Calculated properties

Ni2OTe [P3m1] (on the lattice of Mn2OTe) was studied in r²SCAN, where its average DOS within approximately ±0.2 eV of the Fermi level equals 0.687 states/eV per atom, its Fermi velocity averaged over the Fermi surface equals 2.740 10⁵ m/s, its spin polarization near the Fermi level equals -42.07 % and its maximum site-projected spin moment equals 1.451 Bohr magnetons.
Within GGA-PBEsol, Fe2SeTe [Pmmn, no. 59] (ε_[001] = -0.8%, uniaxial) is found to have an average DOS within approximately ±0.2 eV of the Fermi level of 0.988 states/eV per atom, a spin polarization near the Fermi level of -20.69 %, a maximum site-projected spin moment of 1.579 Bohr magnetons, a strain energy E_s of 0.411 meV per atom and an applied uniaxial stress (σ > 0 for tension) of -0.996 GPa.
Within vdW-DF-cx, MoP [P-6m2, no. 187] ((10-10) biaxial strain, ε = -1%) is found to have an average DOS within approximately ±0.2 eV of the Fermi level of 0.389 states/eV per atom, a Fermi velocity averaged over the Fermi surface of 6.221 10⁵ m/s, a strain energy E_s of 4.113 meV per atom and an average in-plane stress (σ_xx + σ_yy)/2 (tensile > 0) of -4.690 GPa.
Ti5CN4 [R-3m] was studied in GGA-PBE, where its average DOS within approximately ±0.2 eV of the Fermi level equals 0.382 states/eV per atom.